{"compound": "CaZn₃Ga", "space_group": "I4mm", "system": "on the lattice of SrZn3Ga", "method": "LDA", "mean density of states in a window of roughly ±0.2 eV centred on EF [states/eV per atom]": 0.423}
{"compound": "MgTi₃C", "space_group": "Pm3̄m", "method": "TM", "mean density of states in a window of roughly ±0.2 eV centred on EF [states/eV per atom]": 0.578}
{"compound": "Ti₂Ag", "space_group": "I4/mmm", "system": "-0.5% uniaxial strain along [001]", "method": "HSE12s", "mean density of states in a window of roughly ±0.2 eV centred on EF [states/eV per atom]": 0.389, "mean magnitude of the group velocity on the Fermi surface [10⁵ m/s]": 5.083, "strain energy [meV per atom]": 0.124, "tension-positive uniaxial stress [GPa]": -0.260}
{"compound": "NbZr₂CN₂", "space_group": "Imm2", "method": "LDA", "mean density of states in a window of roughly ±0.2 eV centred on EF [states/eV per atom]": 0.328}
{"compound": "Zr2AgAl", "space_group": "P4/mmm", "method": "HSE06", "mean density of states in a window of roughly ±0.2 eV centred on EF [states/eV per atom]": 0.639, "mean magnitude of the group velocity on the Fermi surface [10⁵ m/s]": 4.088, "shear modulus (VRH average) [GPa]": 39.24, "polycrystalline Young's modulus (Hill) [GPa]": 105.1, "elastic tensor component C11 [GPa]": 125.9, "elastic tensor component C12 [GPa]": 100.9}
{"compound": "MgSc₃Ru₂", "space_group": "P4/mmm", "method": "r²SCAN", "mean density of states in a window of roughly ±0.2 eV centred on EF [states/eV per atom]": 0.576, "ħω_p (directional average) [eV]": 4.726, "basal-plane Drude plasma energy ħω_p [eV]": 4.589, "Drude plasma energy ħω_p along the c axis [eV]": 4.990, "(ρλ)_avg over directions [10⁻¹⁶ Ω m²]": 12.43, "resistivity–mean free path product in the basal plane [10⁻¹⁶ Ω m²]": 12.83}
{"compound": "Heusler TiCu₂Al", "system": "+3% uniaxial strain along [110], other dimensions held", "method": "HSE06", "mean density of states in a window of roughly ±0.2 eV centred on EF [states/eV per atom]": 0.349, "mean magnitude of the group velocity on the Fermi surface [10⁵ m/s]": 6.249, "strain energy [meV per atom]": 8.969, "tension-positive uniaxial stress [GPa]": 6.828}
{"compound": "Ta₂NbV₂N₅", "space_group": "P3m1", "method": "WC", "mean density of states in a window of roughly ±0.2 eV centred on EF [states/eV per atom]": 0.108}
{"compound": "HfAuNiZn", "space_group": "F4̄3m", "method": "HSE06", "mean density of states in a window of roughly ±0.2 eV centred on EF [states/eV per atom]": 0.484, "mean magnitude of the group velocity on the Fermi surface [10⁵ m/s]": 6.230}
{"compound": "NbGa", "space_group": "Cmcm", "method": "PBEsol", "mean density of states in a window of roughly ±0.2 eV centred on EF [states/eV per atom]": 0.265, "mean magnitude of the group velocity on the Fermi surface [10⁵ m/s]": 4.519, "shear modulus (VRH average) [GPa]": 80.69, "polycrystalline Young's modulus (Hill) [GPa]": 209.2, "νH": 0.296, "longitudinal acoustic velocity (polycrystalline average) [km/s]": 5.774}
{"compound": "AlSb", "space_group": "P6₃/mmc", "system": "-1% biaxial strain in the (0001) plane", "method": "HSE06", "mean density of states in a window of roughly ±0.2 eV centred on EF [states/eV per atom]": 0.279, "mean magnitude of the group velocity on the Fermi surface [10⁵ m/s]": 8.282, "mean in-plane stress (negative in compression) [GPa]": -1.316}
{"compound": "ZrTi₂S₃Se₃", "space_group": "P3m1", "method": "LDA", "mean density of states in a window of roughly ±0.2 eV centred on EF [states/eV per atom]": 0.254}
{"compound": "LaPdGa₃", "space_group": "I4mm", "method": "SCAN", "mean density of states in a window of roughly ±0.2 eV centred on EF [states/eV per atom]": 0.420}
{"compound": "MnRh₂Al₃", "space_group": "P4/mmm", "system": "+2% biaxial strain in the (110) plane", "method": "PBEsol", "mean density of states in a window of roughly ±0.2 eV centred on EF [states/eV per atom]": 0.469, "spin polarization P close to the Fermi level [%]": -39.07, "largest local spin magnetic moment μ_spin [Bohr magnetons]": 1.892, "strain energy [meV per atom]": 9.901, "mean in-plane stress (negative in compression) [GPa]": 5.952}
{"compound": "K2NiF4-type Sr₂CrO₄", "method": "LDA+U", "mean density of states in a window of roughly ±0.2 eV centred on EF [states/eV per atom]": 0.316, "spin polarization P close to the Fermi level [%]": 100, "largest local spin magnetic moment μ_spin [Bohr magnetons]": 1.992}
{"compound": "Pt3CuAl2", "space_group": "P3m1", "system": "+2.4% biaxial strain in the (0001) plane", "method": "WC", "mean density of states in a window of roughly ±0.2 eV centred on EF [states/eV per atom]": 0.506, "strain energy [meV per atom]": 12.88, "mean in-plane stress (negative in compression) [GPa]": 5.670}
{"compound": "CdSc₂ZrO", "space_group": "P4/mmm", "system": "on the lattice of MgSc2ZrO", "method": "PBEsol", "mean density of states in a window of roughly ±0.2 eV centred on EF [states/eV per atom]": 0.541, "ħω_p (directional average) [eV]": 3.501, "basal-plane Drude plasma energy ħω_p [eV]": 3.240, "Drude plasma energy ħω_p along the c axis [eV]": 3.970, "(ρλ)_avg over directions [10⁻¹⁶ Ω m²]": 16.04, "resistivity–mean free path product in the basal plane [10⁻¹⁶ Ω m²]": 17.95}
{"compound": "PtPbPO₆", "space_group": "P312", "method": "r²SCAN", "mean density of states in a window of roughly ±0.2 eV centred on EF [states/eV per atom]": 0.705}
{"compound": "Sc₃FeRh₂", "space_group": "P4/mmm", "method": "optB88-vdW", "mean density of states in a window of roughly ±0.2 eV centred on EF [states/eV per atom]": 0.727, "largest local spin magnetic moment μ_spin [Bohr magnetons]": 0.000}
{"compound": "Ca₃Cu₂Ga", "space_group": "P4/mmm", "method": "mBEEF", "mean density of states in a window of roughly ±0.2 eV centred on EF [states/eV per atom]": 0.626}
{"compound": "Pt5Pd", "space_group": "Cmmm", "method": "HSE06", "mean density of states in a window of roughly ±0.2 eV centred on EF [states/eV per atom]": 1.227}
{"compound": "Sc₃As₂S", "space_group": "P3̄m1", "method": "revTPSS", "mean density of states in a window of roughly ±0.2 eV centred on EF [states/eV per atom]": 0.293}
{"compound": "Ta₆MoRh", "space_group": "Cmmm", "method": "r²SCAN", "mean density of states in a window of roughly ±0.2 eV centred on EF [states/eV per atom]": 0.673}
{"compound": "Sc₃SeTe₂", "space_group": "Immm", "method": "HSE06", "mean density of states in a window of roughly ±0.2 eV centred on EF [states/eV per atom]": 0.473, "shear modulus (VRH average) [GPa]": 37.03, "polycrystalline Young's modulus (Hill) [GPa]": 94.65, "νH": 0.278, "longitudinal acoustic velocity (polycrystalline average) [km/s]": 4.675, "transverse elastic wave velocity in the polycrystal [km/s]": 2.592}
{"compound": "Ta₄Nb₂C₃", "space_group": "P3m1", "method": "r²SCAN", "mean density of states in a window of roughly ±0.2 eV centred on EF [states/eV per atom]": 0.242}
{"compound": "MgAg₂Al₂", "space_group": "C2/m", "method": "TASK", "mean density of states in a window of roughly ±0.2 eV centred on EF [states/eV per atom]": 0.247}
{"compound": "CaLaCuGa", "space_group": "F-43m", "method": "HSEsol", "mean density of states in a window of roughly ±0.2 eV centred on EF [states/eV per atom]": 0.556, "mean magnitude of the group velocity on the Fermi surface [10⁵ m/s]": 4.946, "shear modulus (VRH average) [GPa]": 27.41, "polycrystalline Young's modulus (Hill) [GPa]": 69.85, "elastic tensor component C11 [GPa]": 76.20, "elastic tensor component C12 [GPa]": 39.25}
{"compound": "NbVInC", "space_group": "P-3m1", "method": "MS-PBEl", "mean density of states in a window of roughly ±0.2 eV centred on EF [states/eV per atom]": 0.594}
{"compound": "GaAs", "space_group": "I4mm", "method": "HSE06", "mean density of states in a window of roughly ±0.2 eV centred on EF [states/eV per atom]": 0.335, "mean magnitude of the group velocity on the Fermi surface [10⁵ m/s]": 9.541}
{"compound": "Ag4SnSb", "space_group": "P4/mmm", "system": "+1.5% biaxial strain in the (110) plane", "method": "AM05", "mean density of states in a window of roughly ±0.2 eV centred on EF [states/eV per atom]": 0.337, "mean in-plane stress (negative in compression) [GPa]": 1.846}
{"compound": "FeGaSi", "space_group": "F-43m", "system": "on the lattice of FeGaGe", "method": "r²SCAN-L", "remark": "doubtful: the cells may be in different spin or electronic states, so their differences needn't come from the stated change", "mean density of states in a window of roughly ±0.2 eV centred on EF [states/eV per atom]": 0.602, "mean magnitude of the group velocity on the Fermi surface [10⁵ m/s]": 5.013}
{"compound": "La₂Cu", "space_group": "I4/mcm", "method": "WC", "mean density of states in a window of roughly ±0.2 eV centred on EF [states/eV per atom]": 1.261}